Simulation summary

DFT (PBEsol) gives RuCuAl4 intermetallic [R-3m] an incompressibility of 111 GPa.
DFT (PBEsol) gives NaLaSn2O6 (sodium lanthanum tin oxide) [R3] a heat of formation of -2.17 eV per atom.